polar orthorhombic (Pca21) HfO₂ with Ca on 6.25% of the cation sites and W on 6.25% of the cation sites (zero stress, single Hf₂₈Ca₂W₂O₆₄ SQS cell, homogeneous polarization switching with polar and spacer layers interchanged) was studied in DFT (PBEsol) (remark: not checked against measurements; another path to the same state is lower), where its switching barrier equals 62.6 meV per formula unit.
Within r2SCAN+rVV10, wurtzite-type GaN with gadolinium substituted on 33.3% of the cation sites ((0001) layer, -2% biaxial strain, one quasi-random Ga₃₂Gd₁₆N₄₈ structure, lowest polarization-inversion path found with no constraint on the path, 48 formula units) (remark: not checked against measurements) is found to have a switching barrier of 50.1 meV per formula unit.
Within DFT (PBEsol), wurtzite AlN with Mg on 16.7% of the cation sites and Hf on 16.7% of the cation sites ((0001) film at 0% biaxial strain, one quasi-random Al32Mg8Hf8N48 cell, lowest unconstrained path found for polarization reversal in 48 formula units) (remark: not checked against measurements) is found to have a switching barrier of 63.0 meV per formula unit.
polar orthorhombic HfO₂ (space group 29) with cation-site Gd at 6.25% and compensating O vacancies on 1.56% of the O sublattice ((111) epitaxial film, biaxial strain of -1%, alloy modelled by one Hf₃₀Gd₂O₆₃ SQS, spatially uniform switching by oxygen transit through the metal planes, via Pbcm) was studied in DFT (PBEsol) (remark: not checked against measurements), where its switching barrier equals 155.1 meV per formula unit, its energy of the reversed state relative to the start, with the dopants left in place equals 6.3 meV per formula unit and its spontaneous polarization (half the charge switched along c) equals 66.2 μC/cm².
Within HSE06 on r2SCAN+rVV10 geometries, polar orthorhombic (Pca21) HfO2 with C on 1.56% of the anion sites and compensating vacancies on 1.56% of the O sites (stress-free, Hf32CO62 cell, uniform polarization reversal with the polar and spacer layers swapping roles) (remark: not checked against measurements; may be too low, as this method's own top may lie elsewhere; another path to the same state is lower) is found to have a switching barrier of 53.0 meV per formula unit.
wurtzite GaN with Zn on 16.7% of the cation sites and Hf on 16.7% of the cation sites ((0001) film at +2% biaxial strain, one quasi-random Ga32Zn8Hf8N48 cell, lowest unconstrained path found for polarization reversal in 48 formula units) was studied in HSE06 on r2SCAN+rVV10 geometries (remark: not checked against measurements), where its switching barrier equals 73.8 meV per formula unit.
Within DFT (PBEsol), the polar Pca2₁ phase of Hf₀.₇₅Zr₀.₂₅O₂ with 3.12 cat.% Ge (zero external stress, single Hf₂₃Zr₈GeO₆₄ SQS cell, lowest-lying free (unconstrained) switching path found, 32-f.u. cell) (remark: not checked against measurements) is found to have a switching barrier of 39.7 meV per formula unit.
the polar Pca2₁ phase of Hf₀.₅Zr₀.₅O₂ with 12.5 cat.% Ti ((001) epitaxial film, biaxial strain of +2%, alloy modelled by one Hf₁₄Zr₁₄Ti₄O₆₄ SQS, spatially uniform switching by oxygen transit through the metal planes, via Pbcm) was studied in r2SCAN+rVV10 (remark: not checked against measurements), where its switching barrier equals 147.4 meV per formula unit, its energy of the reversed state relative to the start, with the dopants left in place equals 0.7 meV per formula unit and its spontaneous polarization (half the charge switched along c) equals 80.2 μC/cm².
Within HSE06 on r2SCAN+rVV10 geometries, polar orthorhombic ZrO₂ (space group 29) with cation-site La at 6.25% and compensating O vacancies on 1.56% of the O sublattice ((001) layer, +2% biaxial strain, one quasi-random Zr₃₀La₂O₆₃ structure, lowest polarization-inversion path found with no constraint on the path, 32 formula units) (remark: not checked against measurements) is found to have a switching barrier of 27.0 meV per formula unit.
Ti/C co-substituted wurtzite Al₀.₆₇Sc₀.₃₃N (8.33% of cation sites Ti, 8.33% of anion sites C) (zero external stress, single Al₂₈Sc₁₆Ti₄C₄N₄₄ SQS cell, lowest-lying free (unconstrained) switching path found, 48-f.u. cell) was studied in HSE06 on r2SCAN+rVV10 geometries (remark: not checked against measurements), where its switching barrier equals 57.1 meV per formula unit.
polar orthorhombic (Pca21) ZrO2 with La on 6.25% of the cation sites and Ta on 6.25% of the cation sites ((001) film at -2% biaxial strain, one quasi-random Zr28La2Ta2O64 cell, uniform polarization reversal with oxygen crossing the cation planes, through Pbcm) was studied in DFT-LDA (remark: not checked against measurements), where its switching barrier equals 110.1 meV per formula unit, its energy of the reversed state relative to the start, with the dopants left in place equals -0.3 meV per formula unit and its spontaneous polarization (half the charge switched along c) equals 68.3 μC/cm².
Within HSE06 on r2SCAN+rVV10 geometries, Ca and Zr co-doped wurtzite AlN (8.33% and 8.33% of cation sites, respectively) (-2% biaxially strained (0001) film, disorder represented by a single Al₄₀Ca₄Zr₄N₄₈ SQS, concerted polarization flip through the flat-layered hexagonal structure) (remark: not checked against measurements) is found to have a switching barrier of 500.2 meV per formula unit.
polar orthorhombic (Pca21) HfO₂ with Sr on 6.25% of the cation sites and W on 6.25% of the cation sites (stress-free, single Hf₂₈Sr₂W₂O₆₄ special quasirandom structure, collective polarization reversal through the Pbcm intermediate with oxygen crossing the cation planes) was studied in r2SCAN+rVV10 (remark: not checked against measurements), where its switching barrier equals 142.5 meV per formula unit, its energy of the reversed state relative to the start, with the dopants left in place equals 1.4 meV per formula unit and its spontaneous polarization (half the charge switched along c) equals 68.5 μC/cm².
Within DFT-LDA, polar orthorhombic (Pca21) ZrO2 with Y on 6.25% of the cation sites and Nb on 6.25% of the cation sites ((001) film at +2% biaxial strain, one quasi-random Zr28Y2Nb2O64 cell, uniform polarization reversal with oxygen crossing the cation planes, through Pbcm) (remark: not checked against measurements) is found to have a switching barrier of 124.4 meV per formula unit, an energy of the reversed state relative to the start, with the dopants left in place of 0.2 meV per formula unit and a spontaneous polarization (half the charge switched along c) of 68.0 μC/cm².
Within DFT (PBEsol), polar orthorhombic Hf₀.₅Zr₀.₅O₂ (space group 29) with cation-site Zn at 3.12% and compensating O vacancies on 1.56% of the O sublattice ((001) epitaxial film, biaxial strain of -2%, alloy modelled by one Zr₁₆Hf₁₅ZnO₆₃ SQS, spatially uniform switching by oxygen transit through the metal planes, via Pbcm) (remark: not checked against measurements) is found to have a switching barrier of 124.7 meV per formula unit, an energy of the reversed state relative to the start, with the dopants left in place of 0.7 meV per formula unit and a spontaneous polarization (half the charge switched along c) of 64.8 μC/cm².
Within DFT (PBEsol), polar orthorhombic HfO₂ (space group 29) with cation-site Sc at 12.5% and compensating O vacancies on 3.12% of the O sublattice ((111) layer, +2% biaxial strain, one quasi-random Hf₂₈Sc₄O₆₂ structure, lowest polarization-inversion path found with no constraint on the path, 32 formula units) (remark: not checked against measurements; the path passes a structure below both polar states) is found to have a switching barrier of 6.2 meV per formula unit.